Simulation summary

Within strained cells' stresses (r2SCAN+rVV10), PbPtS (P213) (temperature: 600, bands: hse06, carriers: holes, doping: 19) is found to have a longitudinal modulus, as AMSET was given it of 192 GPa. W6BaO12 (R-3) (temperature: 300, mass of: Ba, mass: 24.3) was studied in Boltzmann equation in r2SCAN, with Ba's mass set to 24.3, where its mean lattice thermal conductivity at 300 K by the Boltzmann equation in r2SCAN, with one element's mass changed equals 5.72 W/(m K), its lattice thermal conductivity in its best direction at 300 K by the Boltzmann equation in r2SCAN, with one element's mass changed equals 7.29 W/(m K), its lattice thermal conductivity in its worst direction at 300 K by the Boltzmann equation in r2SCAN, with one element's mass changed equals 4.93 W/(m K), its ratio of the best direction's lattice thermal conductivity to the worst's at 300 K by the Boltzmann equation in r2SCAN, with one element's mass changed equals 1.48, its mean lattice thermal conductivity with one isotope of each element at 300 K by the Boltzmann equation in r2SCAN, with one element's mass changed equals 5.73 W/(m K) and its mean width of the phonons, as a share of their frequency, at 300 K by the Boltzmann equation in r2SCAN, with one element's mass changed equals 1.45 %.